First-principles data

According to HSE06 hybrid DFT, pyrite-type GeN2 has a theoretical Eg^dir of 4.38 eV and a theoretical band gap including spin-orbit coupling of 3.86 eV.
According to HSE06 hybrid DFT, La3VO5(OH)3 [P21/m] has a theoretical Eg^dir of 3.50 eV.
At the HSE06 hybrid DFT level, InVSbF6 [P3] shows a theoretical Eg^dir of 2.85 eV and a theoretical band gap including spin-orbit coupling of 2.57 eV.
At the HSE06 hybrid DFT level, TaVO4 [I41md] shows a theoretical Eg^dir of 2.85 eV and a theoretical band gap including spin-orbit coupling of 2.81 eV.
At the HSE06 hybrid DFT level, KYSe2 [R-3m] shows a theoretical Eg^dir of 3.67 eV, a theoretical band gap including spin-orbit coupling of 2.62 eV and a theoretical minimum vertical band gap in the presence of SOC of 3.57 eV.
At the HSE06 hybrid DFT level, Mn2CrTi3(PO4)6 [R3] shows a theoretical Eg^dir of 1.60 eV.
According to HSE06 hybrid DFT, Bi4MnS7 [C2/m] has a theoretical Eg^dir of 1.69 eV.
At the r2SCAN+rVV10 level, K3ScSb2Se6 [C2/m] shows a theoretical Eg^dir of 1.59 eV and a theoretical band gap including spin-orbit coupling of 1.47 eV.